Simulation summary

With r²SCAN+SOC, we obtain for the Al(Pt) defect (12-fold site) in monoclinic SrPt3P (C2/m, No. 12) (1 of 18 replaced) a DOS near EF (about ±0.4 eV) of 0.383 states/eV per atom.